First-principles data

Formula, Symmetry, Method, Lattice constant a [Å], Lattice constant c [Å], Density [g/cm³], Mean distance to the nearest neighbour [Å]
Ti2MoPd, P4/mmm, r²SCAN, 3.166, 6.233, 7.922, 2.709